Simulation summary

Crystal; System; Functional; Remark; Result
CoSi2(111) without adsorbates, its outer trilayer consisting of one Co plane between two Si planes; "surface Co atom (bonded to 7 Si, and to Ru of the adsorbate; 0.7 Å below the adsorbate-free surface's top heavy atom) beside intact adsorbed RuO4, surface coverage 0.91 nm⁻²"; RPBE ΔSCF on r²SCAN+rVV10 geometries; "its lab check passed, but had no case like this; partly dissociated, with a bond stretched by over 18%; may be in another magnetic state; at best metastable, as a reacted form is lower; a bond of the surface opens"; core-level Co 2p3/2 binding-energy shift (relative to the substrate's own line) -0.22 eV
clean Co(0001) surface; "surface Co atom (bonded to 9 Co, and to N of the adsorbate; 0.2 Å above the adsorbate-free surface's top heavy atom; one of 2 alike) beside intact adsorbed benzotriazole, surface coverage 1.19 nm⁻²"; r²SCAN ΔSCF on r²SCAN+rVV10 geometries; "its lab check passed, but had no case like this; about the mean of a spin-split line"; "core-level Co 2p3/2 binding-energy shift (relative to the substrate's own line) -0.07 eV; initial-state part of the Co 2p3/2 shift (relative to the substrate's own line) -0.14 eV; final-state (screening) part of the Co 2p3/2 shift (relative to the substrate's own line) 0.07 eV"